Calculated properties

- BeS(110)/rhombohedral Al2O3(11-23) heterojunction, fit 2: r2SCAN+rVV10 with HSE06 band edges valence-band offset (BeS minus Al2O3) 1.49 eV, conduction-band offset (BeS minus Al2O3) -2.63 eV
- RuAs2(010)/Mg3Nb6O11(0001) heterojunction: r2SCAN+rVV10 with HSE06 band edges valence-band offset (RuAs2 minus Mg3Nb6O11) -0.439 eV, conduction-band offset (RuAs2 minus Mg3Nb6O11) -0.623 eV
- Fm-3m SrF2(111) on P21/m HfS3(001): r2SCAN+rVV10 with HSE06 band edges valence-band offset (SrF2 minus HfS3) -2.75 eV, conduction-band offset (SrF2 minus HfS3) 4.38 eV
- Pnma SnS(100) on F-43m CdTe(110): r2SCAN+rVV10 with HSE06 band edges valence-band offset (SnS minus CdTe) 0.534 eV, conduction-band offset (SnS minus CdTe) 0.471 eV
- Lu2O3(100)/ScAlN2(010) [wurtzite (10-10)] heterojunction: r2SCAN+rVV10 with HSE06 band edges valence-band offset (Lu2O3 minus ScAlN2) -1.17 eV, conduction-band offset (Lu2O3 minus ScAlN2) 0.338 eV
- hexagonal MoTe2(0001)/ZnV2O6(201) heterojunction: r2SCAN+rVV10 with HSE06 band edges valence-band offset (MoTe2 minus ZnV2O6) 2.87 eV, conduction-band offset (MoTe2 minus ZnV2O6) 0.492 eV
- Fm-3m Rb2TeCl6(110) on F-43m CdSe(110): r2SCAN+rVV10 with HSE06 band edges valence-band offset (Rb2TeCl6 minus CdSe) -1.52 eV, conduction-band offset (Rb2TeCl6 minus CdSe) 0.169 eV
- Na2O(111)/CdBr2(0001) [4H polytype] heterojunction: r2SCAN+rVV10 with HSE06 band edges valence-band offset (Na2O minus CdBr2) 2.89 eV, conduction-band offset (Na2O minus CdBr2) 2.60 eV
- Sr2Sn(001)/cubic ZnS(100) heterojunction: r2SCAN+rVV10 with HSE06 band edges valence-band offset (Sr2Sn minus ZnS) 1.93 eV, conduction-band offset (Sr2Sn minus ZnS) -0.947 eV
- MgS(100)/GdNbO4(010) heterojunction: r2SCAN+rVV10 with HSE06 band edges (remark: 4f levels left out) valence-band offset (MgS minus GdNbO4) 2.57 eV, conduction-band offset (MgS minus GdNbO4) 1.21 eV
- R-3m RbYS2(0001) on R-3c Al2O3(0001): r2SCAN+rVV10 with HSE06 band edges valence-band offset (RbYS2 minus Al2O3) 2.53 eV, conduction-band offset (RbYS2 minus Al2O3) -2.45 eV
- cubic PbTiO3(100)/tetragonal ZrO2(001) heterojunction: r2SCAN+rVV10 with HSE06 band edges valence-band offset (PbTiO3 minus ZrO2) 1.77 eV, conduction-band offset (PbTiO3 minus ZrO2) -1.22 eV
- SiS2(010)/KH(100) heterojunction: r2SCAN+rVV10 with HSE06 band edges valence-band offset (SiS2 minus KH) -2.27 eV, conduction-band offset (SiS2 minus KH) -2.90 eV
- C2/c Nb2O5(100) on Pnna BiNbO4(010): r2SCAN+rVV10 with HSE06 band edges valence-band offset (Nb2O5 minus BiNbO4) -0.583 eV, conduction-band offset (Nb2O5 minus BiNbO4) -0.617 eV
- Ca2Ge(011)/TiO2(101) [I41/amd] heterojunction: r2SCAN+rVV10 with HSE06 band edges valence-band offset (Ca2Ge minus TiO2) 2.95 eV, conduction-band offset (Ca2Ge minus TiO2) 0.0496 eV
- Na2S5(110)/cubic SrZrO3(110) heterojunction: r2SCAN+rVV10 with HSE06 band edges valence-band offset (Na2S5 minus SrZrO3) 0.962 eV, conduction-band offset (Na2S5 minus SrZrO3) -1.11 eV
- Ca4Sb2O(001)/RbCl(100) heterojunction: r2SCAN+rVV10 with HSE06 band edges valence-band offset (Ca4Sb2O minus RbCl) 4.88 eV, conduction-band offset (Ca4Sb2O minus RbCl) -0.0520 eV
- Cu2CdSiTe4(001)/BaZrO3(100) heterojunction: r2SCAN+rVV10 with HSE06 band edges valence-band offset (Cu2CdSiTe4 minus BaZrO3) 1.98 eV, conduction-band offset (Cu2CdSiTe4 minus BaZrO3) -1.56 eV
- CaMg2Sb2(0001)/Si3Ge(110) [diamond structure (100)] heterojunction: r2SCAN+rVV10 with HSE06 band edges valence-band offset (CaMg2Sb2 minus Si3Ge) 0.0260 eV, conduction-band offset (CaMg2Sb2 minus Si3Ge) 0.375 eV
- Fm-3m PbS(100) on I4/mmm CaO2(001): r2SCAN+rVV10 with HSE06 band edges valence-band offset (PbS minus CaO2) 2.30 eV, conduction-band offset (PbS minus CaO2) -2.36 eV
- AlF3(10-14)/Si(110) heterojunction: r2SCAN+rVV10 with HSE06 band edges valence-band offset (AlF3 minus Si) -7.09 eV, conduction-band offset (AlF3 minus Si) 2.54 eV
- R-3m RbLaO2(0001) on I-42d AgInTe2(001): r2SCAN+rVV10 with HSE06 band edges valence-band offset (RbLaO2 minus AgInTe2) -0.633 eV, conduction-band offset (RbLaO2 minus AgInTe2) 3.32 eV
- P42/nmc ZrO2(001) on R-3m BaTiF6(10-10): r2SCAN+rVV10 with HSE06 band edges valence-band offset (ZrO2 minus BaTiF6) 2.04 eV, conduction-band offset (ZrO2 minus BaTiF6) 1.10 eV
- SrHBr(001)/K2Pt(110) heterojunction, fit 2: r2SCAN+rVV10 with HSE06 band edges valence-band offset (SrHBr minus K2Pt) -2.62 eV, conduction-band offset (SrHBr minus K2Pt) 0.331 eV